First-principles data

Crystal; Space group; Theory; Energy of mixing from Ba2GeO4 and Ba2SnO4 in the Ama2 structure [meV/atom]
ordered Ba2Sn0.5Ge0.5O4; Pm; DFT-HSE06; 5.933